{"compound": "low-density amorphous InGaZnO4 (4.75 g/cm³)", "system": "O atom (bonded to 2 Ga and 1 Zn at 1.78 to 1.98 Å), sample 7, generated by quenching, no defect introduced", "method": "r2SCAN with semicore states", "remark": "such values missed their lab check; a learned potential made the glass; the sign means little, as η is near 1", "¹⁷O quadrupole coupling C_Q (eQV_zz/h) [MHz]": -4.57}